| crystal | symmetry | case | theory | remark | result |
|---|---|---|---|---|---|
| amorphous 5:1:3 indium-gallium-zinc oxide | - | O atom (neighbours Zn at 2.02 Å (which has 5 O), In at 2.03 Å (5 O), In at 2.05 Å (6 O)), defect-free, quenched sample 5 | LAK ΔSCF on r²SCAN geometries | not checked against measurements; a learned potential made the glass | core-level O 1s binding-energy shift (relative to its element's mean in the defect-free film) -0.39 eV |
| an O vacancy near the interface of amorphous HfO2 on amorphous In3GaZn2O8 | - | 2.0 Å into the amorphous In3GaZn2O8 from interface 2, total charge 0, reaction: the O vacancy + H2 → 2 H on its cations | r2SCAN | one path at one site in one model; only one step of a longer route, starting from an intermediate; not checked against measurements | forward barrier 0.61 eV; reverse barrier 0.79 eV; reaction energy (final less initial state) -0.18 eV |
| diamond cubic Si | - | C_Si-N_i pair, net spin 0 μB at charge +1 and 1 μB at charge 0 | r2SCAN | other motions may carry the capture; the carrier changes its orbital on the way; such barriers missed their lab check, and real ones can be far lower | Marcus capture barrier (electron capture at charge +1) 0.25 eV |
| As1 B1 | F-43m | under a constant hydrostatic pressure of 4 GPa, in shear on (111) along [11-2], other stresses relaxed, stress and strain counted from the hydrostatic state | r2SCAN | - | volume change (at 42% shear strain) -2.2 %; volume change (at 45.5% shear strain) -2.6 %; volume change (at 49% shear strain) -2.8 %; volume change (at 52.5% shear strain) -3.1 %; volume change (at 56% shear strain) -3.4 % |
| single H atom inserted into amorphous Ru80P20 | - | in one cell, at the most stable site, with nearby atoms Ru 1.74, Ru 1.83, Ru 2.11 Å away | r2SCAN | a learned potential made the glass | vibrational frequency of H in the fixed host (lowest of three modes) 576 cm⁻¹; vibrational frequency of H in the fixed host (middle of three modes) 999 cm⁻¹; vibrational frequency of H in the fixed host (highest of three modes) 1244 cm⁻¹ |
| shorted metal-insulator-metal capacitor with NiAl(110) electrodes and a wurtzite AlN(0001) dielectric | - | 8 cation planes thick, CsCl-type NiAl strained to fit the film, abrupt single-domain model, polarized from bottom to top, with one N moved from the film's outermost layer into the electrode at the top interface, one per 42 Å², neutral cell | r²SCAN+rVV10 | not checked against measurements; the electrode is strained by up to 6.0% | distance from the emptied site to the nearest Ni (after relaxation) 2.29 Å; distance from the emptied site to the nearest N (after relaxation) 2.92 Å; distance from the emptied site to the nearest Al (after relaxation) 1.86 Å; distance from the moved N to the nearest Ni (after relaxation) 1.94 Å; distance from the moved N to the nearest Al (after relaxation) 1.90 Å |
| one S atom on free-standing graphene with a four-atom hole (one C and its three neighbours) | - | where it lands | r²SCAN+rVV10 | - | harmonic wavenumber of the guest with the sheet held still (highest mode) 590 cm-1; harmonic wavenumber of the guest with the sheet held still (2nd highest mode) 505 cm-1; harmonic wavenumber of the guest with the sheet held still (3rd highest mode) 146 cm-1 |
| Mo5 Si3 | I4/mcm | W5Si3-type structure, in shear on (010) along [001], other stresses relaxed | r2SCAN | - | strain normal to the plane (at 21% shear strain) 1.0 %; strain normal to the plane (at 24.5% shear strain) 1.4 %; strain normal to the plane (at 28% shear strain) 2.0 %; strain normal to the plane (at 31.5% shear strain) 3.0 % |